Within r²SCAN, cubic ordered Rb₀.₂₅Li₁.₇₅O (P4̄3m) (remark: doubtful: the cell and its end members may not have kept one structure) is found to have a mixing enthalpy with respect to Fm3̄m Li₂O and Fm3̄m Rb₂O of 323.7 meV per atom.